At the ωB97M-V//r2SCAN+rVV10 level, the etch step (*O)2SiF2 + Cl(g) → (*O)SiClF2 + *O• (Cl• breaking the Si-O back bond, from the Si side; once the site has reacted with 1 HF) on F-covered amorphous SiO2 (4.1 F atoms/nm²) (starting geometry around one Si atom: Si-F bonds of 1.56 and 1.57 Å, Si-O bonds of 1.60 and 1.60 Å, in a cell of 1.45 nm²) (remark: r2SCAN+rVV10 missed its lab check on barriers; one patch of a glass that a learned potential made; one site of one small amorphous model; semilocal DFT tends to lower or remove radicals' barriers; the surface is metastable, as it has a lower form) shows a forward activation barrier starting from the adsorbed reactant of 1.53 eV and an effective barrier, defined as the largest rise from any state to a later state of 1.53 eV.